r2SCAN+rVV10 predicts that tetragonal ScSiZr (space group P4/nmm, No. 129) has an average volume per atom of 20.3 Å3/atom.
SevenNet-0 (machine-learned potential) predicts that a neutral missing Zr atom (v_Zr) in tetragonal MgOSc2Zr (space group P4/mmm, No. 123) (relative to the pure elements, supercell of 40 atoms) has an E_form of 0.82 eV.
r2SCAN+rVV10 predicts that Zr substituting for Ta in TaW7 (space group P4/mmm) (1 in 4) has a density of states within about 0.4 eV of the Fermi energy of 0.369 states/eV per atom.
HSE06 predicts that monoclinic La3RuSn (space group P2_1/m, No. 11) has a density of states within about 0.2 eV of the Fermi energy of 0.606 states/eV per atom.
HSE06 predicts that Tl2CdGeS4 (space group I-42m) has a formation energy from the elements of -0.50 eV/atom.
PBEsol predicts that a neutral H interstitial defect (H_i) in cubic NbSi (space group P2_13, No. 198) (32-atom cell, Si-rich growth conditions) has an E_form of -0.49 eV.
PBEsol gives tetragonal Fe4Hf5Pd (space group P4/mmm, No. 123) a density of states within about 0.2 eV of the Fermi energy of 0.484 states/eV per atom, a Voigt–Reuss–Hill shear modulus of 74.52 GPa, an E_Hill of 196.7 GPa, an elastic tensor component C11 of 328.4 GPa, an elastic tensor component C12 of 92.88 GPa and an elastic tensor component C13 of 121.2 GPa.
BLYP predicts that trigonal C8MnMo11N8Ru4 (space group P3m1, No. 156) has a density of states within about 0.4 eV of the Fermi energy of 0.566 states/eV per atom.
BLYP gives the (100) surface plane of orthorhombic Cu3O5Sr2 (space group Cmmm, No. 65) (7.8 Å thick film) a work function φ of 3.83 eV.
HSE06 gives an Al dopant on a Co site (Al_Co) in a sheet of CoPtSe4 (substituted fraction x = 1/6) a density of states within about 0.4 eV of the Fermi energy of 0.332 states/eV per atom.
PBEsol gives Li2ScSbS4 (space group P2/m) a shear sound speed (polycrystalline) of 3.153 km s⁻¹ and a Debye temperature (elastic) of 392.9 K.
HISS gives tetragonal NiPd5 (space group P4/mmm, No. 123) a net magnetization of 0.54 μ_B/atom.
HSE06+D3 gives a sheet of Hf2SnS6 (space group P-31m) (2 layers) a theoretical minimum vertical band gap of 2.061 eV and a harmonic average of the effective mass of holes over crystal directions of 0.341 m0.
r2SCAN+D3(BJ)-ATM gives the (110) surface of In8Sn3 (space group C2/m) (13.0 Å film) a work function φ of 4.03 eV.
r2SCAN gives SrPt2Zn4 (space group P42/mnm) a density of states within about 0.4 eV of the Fermi energy of 0.271 states/eV per atom.
HSE06 predicts that monoclinic HgPb2Se4Sn (space group P2/m, No. 10) (remark: doubtful: it includes the strain energy of another functional's geometry) has a formation energy from the elements of -0.41 eV/atom.
PBEsol gives monoclinic Al3Nb2Ru6Ti (space group C2/m, No. 12) a density of states within about 0.4 eV of the Fermi energy of 0.475 states/eV per atom.
r2SCAN-L gives a neutral Ge antisite on the Nb site (Ge_Nb) in trigonal CGeNbZr (space group P-3m1, No. 164) (relative to the pure elements, supercell of 32 atoms) (remark: doubtful: it includes the strain energy of another functional's geometry) an E_form of 4.48 eV.
r2SCAN+D3(BJ)-ATM predicts that the (101) surface plane of tetragonal BiLu2O2 (space group I4/mmm, No. 139) (10.9 Å thick film) (remark: doubtful) has a density of states within about 0.2 eV of the Fermi energy of 0.080 states/eV per atom.
r2SCAN gives AuPd4Sn (space group Pm) a density of states within about 0.4 eV of the Fermi energy of 0.451 states/eV per atom.
r2SCAN gives rhombohedral Ir3Nb (space group R-3m, No. 166) a B0 of 339 GPa.
LDA gives the (001) surface plane of orthorhombic Ni3P (trinickel phosphide) (space group Cmcm, No. 63) (9.9 Å thick film) a density of states within about 0.2 eV of the Fermi energy of 0.610 states/eV per atom.
r2SCAN+SOC predicts that the (010) surface plane of orthorhombic GaGe3Ti2 (space group Amm2, No. 38) (10.9 Å thick film) has a work function φ of 4.63 eV.
PBEsol gives Mg2ZrTiO6 (space group P21/c) a B0 of 180 GPa.